{"compound": "an adlayer of AlCl on Ru(0001)", "system": "1.02 nm² cell", "method": "rev-vdW-DF2", "remark": "not checked against measurements", "average adsorption energy per adsorbate at a coverage of 1.0 nm⁻² (negative if bound) [eV]": -3.06, "average adsorption energy per adsorbate at a coverage of 7.9 nm⁻² (negative if bound) [eV]": -3.42, "average adsorption energy per adsorbate at a coverage of 8.8 nm⁻² (negative if bound) [eV]": -3.27}
{"compound": "Si-terminated C54-TiSi₂(111) with an adlayer of NO", "system": "supercell area of 1.36 nm²", "method": "RPBE//rev-vdW-DF2", "remark": "not checked against measurements", "average adsorption energy per adsorbate at a coverage of 0.7 nm⁻² (negative if bound) [eV]": -1.69, "average adsorption energy per adsorbate at a coverage of 2.9 nm⁻² (negative if bound) [eV]": -1.63, "average adsorption energy per adsorbate at a coverage of 4.4 nm⁻² (negative if bound) [eV]": -1.58}
{"compound": "an adlayer of AlF on Ir(211)", "system": "1.09 nm² cell", "method": "r2SCAN+rVV10//rev-vdW-DF2", "remark": "not checked against measurements; lies above a mixture of thinner and denser layers in rev-vdW-DF2", "average adsorption energy per adsorbate at a coverage of 3.7 nm⁻² (negative if bound) [eV]": -4.79, "average adsorption energy per adsorbate at a coverage of 7.3 nm⁻² (negative if bound) [eV]": -4.73, "average adsorption energy per adsorbate at a coverage of 9.1 nm⁻² (negative if bound) [eV]": -4.60}
{"compound": "CH₃-covered Mo(111)", "system": "supercell area of 1.2 nm²", "method": "RPBE//rev-vdW-DF2", "average adsorption energy per adsorbate at a coverage of 0.8 nm⁻² (negative if bound) [eV]": -1.88, "average adsorption energy per adsorbate at a coverage of 3.3 nm⁻² (negative if bound) [eV]": -1.90, "average adsorption energy per adsorbate at a coverage of 5.8 nm⁻² (negative if bound) [eV]": -1.87, "average adsorption energy per adsorbate at a coverage of 7.5 nm⁻² (negative if bound) [eV]": -1.79, "average adsorption energy per adsorbate at a coverage of 9.2 nm⁻² (negative if bound) [eV]": -1.59, "average adsorption energy per adsorbate at a coverage of 10.0 nm⁻² (negative if bound) [eV]": -1.45}